r²SCAN gives orthorhombic Ca2LaPt2PdGa3 (space group Amm2) (remark: without LO-TO splitting) a highest zone-center phonon of 229 cm-1.
PET-OMat-S (machine-learned potential) predicts that tetragonal PbZnTe2 (space group P4/mmm) (remark: without LO-TO splitting) has a highest zone-center phonon of 114 cm-1.
SevenNet-0+D3(BJ) (machine-learned potential) gives orthorhombic Ti2SnSiO8 (space group Imm2) (remark: without LO-TO splitting) a highest zone-center phonon of 805 cm-1.
GGA-PBEsol gives monoclinic Ru2As3P (space group Pm) (remark: without LO-TO splitting) a highest zone-center phonon of 420 cm-1.
PET-OMat-S (machine-learned potential) predicts that trigonal Sr3FeNb2O9 (space group P-3m1) (remark: without LO-TO splitting) has a highest zone-center phonon of 805 cm-1.
PET-OMAD-S (machine-learned potential) predicts that Ag2Cu4Al (space group Imm2) (remark: without LO-TO splitting) has a highest zone-center phonon of 273 cm-1.
MACE-MPA-0 (machine-learned potential) gives Nb4C5 (space group I4/m) (remark: without LO-TO splitting) a highest zone-center phonon of 602 cm-1.
PET-OMAD-S (machine-learned potential) predicts that triclinic Y2Al3InN6 (space group P1) (remark: without LO-TO splitting) has a highest zone-center phonon of 667 cm-1.
SevenNet-l3i5 (machine-learned potential) predicts that orthorhombic Zr2Pt3Pd3 (space group Pmmm) (remark: without LO-TO splitting) has a highest zone-center phonon of 227 cm-1.
PET-OMat-S (machine-learned potential) gives Ge5MoRh4 (space group P4/mmm) (remark: without LO-TO splitting) a highest zone-center phonon of 202 cm-1.
MACE-MPA-0 (machine-learned potential) predicts that orthorhombic La3Li2Sn2 (space group Immm) (remark: without LO-TO splitting) has a highest zone-center phonon of 378 cm-1.
PET-OMat-S (machine-learned potential) gives rhombohedral Fe3RhSi4 (space group R3) (remark: without LO-TO splitting) a highest zone-center phonon of 444 cm-1.
r²SCAN predicts that cubic CaYCu4 (space group F-43m) (remark: without LO-TO splitting) has a highest zone-center phonon of 214 cm-1.
PET-OMat-S (machine-learned potential) gives orthorhombic Ta3W3Mo2 (space group Immm) (remark: without LO-TO splitting) a highest zone-center phonon of 239 cm-1.
PET-MAD-S 1.6 (machine-learned potential) gives orthorhombic Sr2PdGa3 (space group Fmmm) (remark: without LO-TO splitting) a highest zone-center phonon of 199 cm-1.
PET-OMAD-S+D3(BJ) (machine-learned potential) gives trigonal Hf4SnS7Se3 (space group P3m1) (remark: without LO-TO splitting) a highest zone-center phonon of 343 cm-1.
PET-OMat-S (machine-learned potential) gives Hf2Mn4Al3 (space group P-3m1) (remark: without LO-TO splitting) a highest zone-center phonon of 342 cm-1.
PET-OMAD-S (machine-learned potential) predicts that monoclinic V4PbSiN2 (space group P2/m) (remark: without LO-TO splitting) has a highest zone-center phonon of 677 cm-1.
GGA-PBEsol predicts that tetragonal Cu3GaTe4 (space group I-42m) (remark: without LO-TO splitting) has a highest zone-center phonon of 199 cm-1.
GGA-PBEsol gives tetragonal CdZnS2 (space group P-4m2) (+0.8% biaxial strain in the (110) plane) (remark: without LO-TO splitting) a highest zone-center phonon of 313 cm-1.
GGA-PBEsol gives rhombohedral Hf4Mo (space group R-3m) (remark: without LO-TO splitting) a highest zone-center phonon of 192 cm-1.
vdW-DF predicts that rhombohedral Sr2AuO2I (space group R-3m) (remark: without LO-TO splitting) has a highest zone-center phonon of 523 cm-1.
GGA-PBEsol gives rhombohedral KB2SbO6 (space group R-3) (remark: without LO-TO splitting) a highest zone-center phonon of 1223 cm-1.
r²SCAN gives USn (space group R-3m) (remark: doubtful; without LO-TO splitting) a highest zone-center phonon of 148 cm-1.
PET-OMat-S (machine-learned potential) gives orthorhombic PdNi2CoIn2 (space group Cmmm) (remark: without LO-TO splitting) a highest zone-center phonon of 260 cm-1.
DFT-LDA predicts that rhombohedral CsTcI6 (space group R-3m) (remark: without LO-TO splitting) has a highest zone-center phonon of 179 cm-1.
GGA-PBEsol gives tetragonal TiMnIrNi (space group P42/mmc) (remark: doubtful: it relaxed to a cell whose proportions differ from the given one's by over 8%; without LO-TO splitting) a highest zone-center phonon of 297 cm-1.
PET-MAD-S 1.6+D3(BJ) (machine-learned potential) gives rhombohedral Ag2TeI6 (space group R-3) (remark: without LO-TO splitting) a highest zone-center phonon of 167 cm-1.
MACE-MPA-0 (machine-learned potential) predicts that trigonal LaCrN2 (space group P3121) (remark: without LO-TO splitting) has a highest zone-center phonon of 598 cm-1.
GGA-PBEsol predicts that Ca2PtAu (space group Amm2) (+2.4% uniaxial strain along [100], other dimensions held) (remark: without LO-TO splitting) has a highest zone-center phonon of 203 cm-1.
PET-OMat-S (machine-learned potential) predicts that Ba6MgLi (space group I4/mmm) (remark: without LO-TO splitting) has a highest zone-center phonon of 204 cm-1.
MACE-MPA-0 (machine-learned potential) gives monoclinic Ti6VAl5 (space group P2/m) (remark: without LO-TO splitting) a highest zone-center phonon of 305 cm-1.